Simulation summary

formula & symmetry & case & functional & cleavage energy [J/m²] \\
\hline
Pt$_3$Se$_4$S$_2$ & No. 146 & free-standing 2D crystal, 1 layer & DFT (LDA) & 0.37 \\
CdI2-type germanium(II) iodide & - & free-standing 2D crystal, 1 layer & rev-vdW-DF2 & 0.21 \\
TiSnSSe$_3$ & No. 6 & free-standing 2D crystal, 3 layers & PBE+D3(BJ) & 0.40 \\
Mo3S5Se & Cm & sheet, 2 layers & DFT (LDA) & 0.35 \\
HfSTe & No. 156 & free-standing 2D crystal, 1 layer & PBE+D3(BJ) & 0.43 \\
La$_2$GeBr$_2$ & No. 166 & free-standing 2D crystal, 1 layer & PET-OMAD-S+D3(BJ) (machine-learned potential) & 0.38 \\
MoSeTe & No. 164 & free-standing 2D crystal, 3 layers & PBE+D3(BJ) & 0.60 \\
InSbTe$_3$ & No. 160 & free-standing 2D crystal, 3 layers & PBE+D3(BJ) & 0.49 \\
SnPtS2Se2 & P2/m & sheet, 2 layers & r²SCAN+D3(BJ) & 0.35 \\
WMoO6 & Pmn21 & sheet, 1 layer & r²SCAN+rVV10 & 0.42 \\
ZrMoTeO$_8$ & No. 156 & free-standing 2D crystal, 1 layer & PBE+D3(BJ) & 0.49 \\
HfSnS$_4$ & No. 12 & free-standing 2D crystal, 2 layers & vdW-DF-cx & 0.39 \\
MoSSe & No. 8 & free-standing 2D crystal, 2 layers & PBE+D3(BJ) & 0.56 \\
brucite (MgH$_2$O$_2$) & - & free-standing 2D crystal, 5 layers & PBE+D3 & 0.90 \\
4H-niobium(IV) selenide & No. 187 & free-standing 2D crystal, 2 layers & PBE+D3(BJ) & 0.63 \\
C (carbon) & No. 166 & free-standing 2D crystal, 2 layers & r²SCAN+rVV10 & 0.38 \\